PBEsol gives Si7C (No. 12) ((001) biaxial strain, ε∥ = +2.25%, ε⊥ = 0) an electronic DOS in a window of about ±0.4 eV centered on the Fermi energy of 0.098 states/eV per atom, a total energy per atom referenced to zero strain of 13.26 meV per atom and a mean in-plane stress (negative in compression) of 5.247 GPa. LDA gives ordered W0.25Mo0.75Te2 (No. 6) an electronic DOS in a window of about ±0.4 eV centered on the Fermi energy of 0.360 states/eV per atom.